Computed values

- SrBa$_{2}$O$_{3}$ (No. 63): r2SCAN+D3(BJ) V/N 19.1 A^3/atom
- BaZnO2 (Cmcm), -1% biaxial strain in the (001) plane: HSE06 hybrid DFT a-axis lattice constant 3.442 angstrom, cell parameter along the b axis 11.86 angstrom, cell parameter along the c axis 6.018 angstrom, D$_{calc}$ 6.345 g/cm³, mean nearest-neighbor separation 2.172 angstrom, smallest first-neighbour distance of barium 2.732 angstrom
- TaRh2Al3 (P4mm): DFT-LDA (remark: doubtful: it includes the strain energy of another functional's geometry) ΔH$_{f}$ -0.67 eV/atom
- SnNbS$_{2}$Se$_{2}$ (No. 164), biaxial ε$_{∥}$ = +1.2%, (0001) plane: r2SCAN+D3(BJ) V/N 22.8 A^3/atom
- V$_{2}$TiCN$_{2}$ (No. 107): HSE03 electronic density of states near the Fermi level (within about 0.2 eV) 0.415 states/eV per atom
- SnCdCuAgSe$_{2}$S$_{2}$ (No. 1): GGA-PBEsol bulk modulus B$_{0}$ 62 GPa
- Zr2MoTiSi4 (Pm): GGA-PBEsol V/N 15.7 A^3/atom
- HfTeH$_{2}$ (No. 160): PET-OMAD-S (machine-learned potential) (remark: without LO-TO splitting) highest-frequency Γ mode without LO–TO splitting 1334 cm-1